First-principles data

[AM05] WHfO5 in C2/m, +1% axial strain along [001] at fixed cross-section (remark: doubtful): electron band mass = 1.31 m₀
[r2SCAN] AgBC4PN3 in R3m, -2.4% [11-20] uniaxial strain (remark: doubtful): electron band mass = 3.36 m₀
[rVV10] CF3I in Cmce (remark: doubtful: this method may have relaxed the cell to another structure than the given one): electron band mass = 5.25 m₀
[LDA] SiSSe in P21/c, +2% uniaxial strain along [001], other dimensions held: electron band mass = 0.61 m₀
[MS2] CdPb3SSe3 in Immm, Imm2 order with 42% unlike pairs (remark: doubtful: the gap is so narrow that the bands may be inverted): electron band mass = 0.26 m₀
[HSE06+D3] Al6Se5S in P3m1: electron band mass = 0.50 m₀
[BEEF-vdW] Mg2Al2S3Te2 in P-3m1: electron band mass = 0.37 m₀
[LAK] Ga6AlInAs7Sb in Cm: electron band mass = 0.09 m₀
[PBEsol] Li2GeBr4 in I4/mmm: electron band mass = 0.16 m₀
[GLLB-SC] CaMgZn2Se4 in Imm2: electron band mass = 0.21 m₀
[rev-vdW-DF2] Ag4TeF2 in I4/mmm: electron band mass = 0.38 m₀
[HISS] C20H16Br2 in P-1, (001) in-plane biaxial strain of +0.75%: electron band mass = 1.71 m₀